According to r²SCAN, WV2 (I4/mmm) has a resistivity times mean free path, ρλ (in the basal plane) of 4.608 10⁻¹⁶ Ω m² and a resistivity times mean free path, ρλ (along c) of 6.595 10⁻¹⁶ Ω m².
According to GGA-PBEsol, CuTiB (P-3m1) has a resistivity times mean free path, ρλ (in the basal plane) of 13.46 10⁻¹⁶ Ω m², a resistivity times mean free path, ρλ (along c) of 53.61 10⁻¹⁶ Ω m², a Poisson's ratio (Hill average) of 0.281, a longitudinal speed of sound in a polycrystal of 6.804 km/s, a transverse speed of sound in a polycrystal of 3.753 km/s and an elastic Debye temperature of 554.1 K.
At the GGA-PBEsol level, CaNiGeSi2 (I4mm) shows a resistivity times mean free path, ρλ (in the basal plane) of 14.93 10⁻¹⁶ Ω m², a resistivity times mean free path, ρλ (along c) of 21.55 10⁻¹⁶ Ω m², a Poisson's ratio (Hill average) of 0.282, a longitudinal speed of sound in a polycrystal of 6.019 km/s, a transverse speed of sound in a polycrystal of 3.314 km/s and an elastic Debye temperature of 433.2 K.
According to r²SCAN, NbTiP2 (R3m) has a resistivity times mean free path, ρλ (in the basal plane) of 14.25 10⁻¹⁶ Ω m² and a resistivity times mean free path, ρλ (along c) of 10.75 10⁻¹⁶ Ω m².
According to r²SCAN, GaMo2Ta (P4/mmm) has a resistivity times mean free path, ρλ (in the basal plane) of 18.27 10⁻¹⁶ Ω m² and a resistivity times mean free path, ρλ (along c) of 7.003 10⁻¹⁶ Ω m².
According to r²SCAN, GaZr (P4/mmm) has a resistivity times mean free path, ρλ (in the basal plane) of 8.155 10⁻¹⁶ Ω m² and a resistivity times mean free path, ρλ (along c) of 14.71 10⁻¹⁶ Ω m².
According to r²SCAN, AgBa2Si (R3m) has a resistivity times mean free path, ρλ (in the basal plane) of 32.95 10⁻¹⁶ Ω m² and a resistivity times mean free path, ρλ (along c) of 194.2 10⁻¹⁶ Ω m².
At the GGA-PBEsol level, CuAu (I41/amd) shows a resistivity times mean free path, ρλ (in the basal plane) of 9.276 10⁻¹⁶ Ω m² and a resistivity times mean free path, ρλ (along c) of 7.312 10⁻¹⁶ Ω m².
At the r²SCAN level, MoVIr2 (P4/mmm) (on the lattice of NbVIr2) shows a resistivity times mean free path, ρλ (in the basal plane) of 5.405 10⁻¹⁶ Ω m² and a resistivity times mean free path, ρλ (along c) of 10.89 10⁻¹⁶ Ω m².
At the GGA-PBEsol level, Mo3NbW (R3m) shows a resistivity times mean free path, ρλ (in the basal plane) of 8.184 10⁻¹⁶ Ω m², a resistivity times mean free path, ρλ (along c) of 7.174 10⁻¹⁶ Ω m², a Poisson's ratio (Hill average) of 0.303, a longitudinal speed of sound in a polycrystal of 6.039 km/s, a transverse speed of sound in a polycrystal of 3.211 km/s and an elastic Debye temperature of 425.9 K.
At the GGA-PBEsol level, InTaS2 (P-6m2) shows a resistivity times mean free path, ρλ (in the basal plane) of 19.82 10⁻¹⁶ Ω m² and a resistivity times mean free path, ρλ (along c) of 34.54 10⁻¹⁶ Ω m².
At the GGA-PBEsol level, PtCu2Nb (P4/mmm) shows a resistivity times mean free path, ρλ (in the basal plane) of 5.873 10⁻¹⁶ Ω m², a Poisson's ratio (Hill average) of 0.440, a longitudinal speed of sound in a polycrystal of 4.308 km/s, a transverse speed of sound in a polycrystal of 1.412 km/s and an elastic Debye temperature of 198.0 K.